Crystal & Symmetry & Case & Theory & Remark & Result \\
\hline
α-quartz silicon dioxide & - & complex of an aluminum-for-silicon substitution and an aluminum-for-silicon substitution, charge -1, spin 1/2, about C1 symmetry, nucleus: O with 2 Al at 1.81 to 1.82 Å, with the most spin & PBEsol on HSE06 geometries & - & ¹⁷O isotropic hyperfine coupling constant -23.0 MHz; axial component of the ¹⁷O hyperfine tensor, (A∥ − A$_{iso}$)/2 -100 MHz; ¹⁷O quadrupolar coupling constant C$_{Q}$ -11.2 MHz; Voronoi spin population of the atom 0.686 electrons \\
HfO2 & Pca21 & C on O's site, charge -1, spin 1/2, on the O site with 4 Hf at a mean 2.18 Å, about C1 symmetry, nucleus: O with 3 Hf at 2.02 to 2.16 Å, 2.84 Å from the atom with the most spin & HSE06 & the electron may be partly the host's own & ¹⁷O isotropic hyperfine coupling constant -6.23 MHz; axial component of the ¹⁷O hyperfine tensor, (A∥ − A$_{iso}$)/2 -2.50 MHz; ¹⁷O quadrupolar coupling constant C$_{Q}$ 1.79 MHz; η$_{EFG}$ 0.47; Voronoi spin population of the atom 0.014 electrons; s-projected spin magnetization within the atom's PAW sphere 0.001 electrons \\